Simulation summary

formula; system; theory; remark; quadrupole coupling C_Q of ¹⁷O [MHz]
low-density a-InGaZnO4 model with ρ = 5.53 g·cm⁻³; "O atom (bonded to 2 In and 2 Ga; 3.94 Å from the defect) at an O vacancy holding one H (charge -1; as H on metal; the missing O was bonded to 1 In and 2 Zn; nearest metals Zn at 1.2 Å, In at 1.9 Å, Zn at 2.1 Å, Ga at 3.1 Å and Zn at 3.7 Å)"; HSE06 on r²SCAN geometries; "such values missed their lab check; a learned potential made the glass; metals trap two of the electrons, and in HSE06 such forms are almost never as stable as charge +1; includes a lasting rearrangement of the glass"; -2.53